[PBE] scandium indium aluminum nitride (Sc2InAl2N5) (space group C2/c) (remark: doubtful: it includes the strain energy of another functional's geometry): total energy with respect to the Imm2 configuration with 37% unlike-atom pairs = 7.108 meV/atom